Simulation summary

formula	space group	case	theory	remark	result
hexagonal Pd2Ge	P-62m	-	HISS	-	density of states within about 0.2 eV of the Fermi energy 0.175 states/eV per atom
Sn2AsSe	R-3m	using the Sn2AsTe cell parameters	HISS	-	computed band-gap energy 0.00 eV
AuPdSn	F-43m	-	DFT-LDA	without LO-TO splitting	top zone-centre optical mode 172 cm^-1
GaAl3Sb3As	Pmm2	+1.5% isotropic strain within the (100) plane	WC	-	computed band-gap energy 0.33 eV